Simulation summary

compound & symmetry & system & method & result \\
\hline
CaSiCl₆ & R3̄, no. 148 & - & PET-MAD-S 1.6 (machine-learned potential) & bulk modulus K 28 GPa \\
Fe₆CN₂ & P3̄1m, no. 162 & at 10 GPa & DFT-PBEsol & calculated E_g 0.00 eV \\